Calculated properties

With r²SCAN, we obtain for orthorhombic NiNb6C4 (Cmcm, #63) an electric field gradient (EFG) V_zz at nickel nuclei of -3.11 ×10²¹ V/m², an EFG asymmetry (Ni) of 0.36, an absolute value of eQV_zz/h at the nickel nucleus of 12.2 MHz and a highest zero-field quadrupole resonance frequency of the Ni nuclei of 6.21 MHz.
With r²SCAN, we obtain for monoclinic IrCs4O4 (C2/m, #12) an electric field gradient (EFG) V_zz at oxygen nuclei of -6.94 ×10²¹ V/m², an EFG asymmetry (O) of 0.09, an absolute value of eQV_zz/h at the oxygen nucleus of 4.29 MHz and a highest zero-field quadrupole resonance frequency of the O nuclei of 1.29 MHz.